* La2O3 [P-3m1], at 8 GPa: HSE06 computed Eg^dir 5.433 eV [measured: La2O3 (C-form, Ia-3): optical gap 5.6 eV (film, onset of strong absorption, UV absorption edge)]
* trigonal In3Ni2 [P-3m1], ε_biax = +1% in the (11-20) plane: PBEsol DOS within ~0.2 eV of EF 0.332 states/eV per atom, strain energy per atom 1.914 meV atom⁻¹, direction-averaged in-plane stress σip (positive for tension) 1.824 GPa
* orthorhombic MoZr3 [Immm]: HSE06 DOS within ~0.2 eV of EF 0.703 states/eV per atom, average vF 4.505 10⁵ m/s
* orthorhombic W2VNb [Cmmm]: BEEF-vdW computed band gap 0.00 eV